Calculated properties

According to r²SCAN+U+rVV10, BiTiSiO5 (C2/c) (remark: the magnetic order is undecided) has a net magnetic moment μ of 0.00 μ_B/atom. According to DFT-r2SCAN, HgVO3 (R-3c) has a net magnetic moment μ of 0.20 μ_B/atom. According to DFT-PBEsol, Ti2W8Fe5 (P42/mnm) has a net magnetic moment μ of 0.00 μ_B/atom. At the r²SCAN+U level, Cu2ZrGeO6 (C2/m) shows a net magnetic moment μ of 0.00 μ_B/atom. At the DFT-HSE06 level, LiLaTc2O6 (R3) shows a net magnetic moment μ of 0.00 μ_B/atom. At the r²SCAN+rVV10 level, ScAs3Se6 (R3) shows a net magnetic moment μ of 0.00 μ_B/atom. According to DFT-r2SCAN, Sr2ZnSiS5 (Pbca) has a net magnetic moment μ of 0.00 μ_B/atom. At the DFT-r2SCAN level, V2CoRuAs2 (P21/m) shows a net magnetic moment μ of 0.00 μ_B/atom. According to r²SCAN+U, Ni2CoMoO6 (P-1) (remark: the magnetic order is undecided) has a net magnetic moment μ of 0.05 μ_B/atom. At the DFT-r2SCAN level, BaCo2NbN3 (P-4m2) shows a net magnetic moment μ of 0.00 μ_B/atom. According to DFT-r2SCAN, Ca5GeP2 (I4/mcm) has a net magnetic moment μ of 0.00 μ_B/atom. According to DFT-r2SCAN, In3Mo8O8 (P63/m) has a net magnetic moment μ of 0.00 μ_B/atom. According to optB86b-vdW, Zn6In3GaAl2S15 (P31m) has a net magnetic moment μ of 0.00 μ_B/atom. At the DFT-r2SCAN level, BeB2C2 (Pm) shows a net magnetic moment μ of 0.00 μ_B/atom. At the DFT-r2SCAN level, Li23Mg6V3N16 (I-43m) (remark: the magnetic order is undecided) shows a net magnetic moment μ of 0.04 μ_B/atom. At the DFT-r2SCAN level, Y4B (Cmcm) (remark: the magnetic order is undecided) shows a net magnetic moment μ of 0.00 μ_B/atom.